Computed values

Q: What does MACE-MPA-0 (machine-learned potential) give for ZrCoSi in P21/m?
A: The volume is 14.9 Å³/atom.

Task: estimate the HSE06 result for a neutral Y vacancy in Y2IrPt3Al4 in P-4m2 (40-atom cell, from the pure elements) (remark: doubtful: it includes the strain energy of another functional's geometry).
Answer: formation energy 4.37 eV